First-principles data

Within r2SCAN+rVV10, Co(EtCp)2 adsorbed on hydroxylated α-Al2O3(0001), with 15.3 bridging OH per nm² (coverage 0.73 per nm², intact) is found to have a shortest nonbonded distance from adsorbate H to surface O of 2.30 Å, a largest change in Co-C bond length on adsorption of 0.037 Å and a largest change in C-C bond length on adsorption of 0.017 Å.